DFT results

Task: estimate the r2SCAN+rVV10 result for K2TaNbO6 (C2).
Answer: hole effective mass (harmonic mean over directions) 1.691 mₑ

Task: estimate the RPBE result for wurtzite BP (P63mc) (-0.5% biaxial strain in the (0001) plane).
Answer: hole effective mass (harmonic mean over directions) 0.364 mₑ